compound	case	functional	distance from Si to B (the 4 nearest B) [Å]	stretching force constant between Si and B (the 4 nearest B) [eV/Å²]
zinc-blende boron monophosphide	Si-on-P substitution, net charge -1 e	PBEsol	2.00	10.0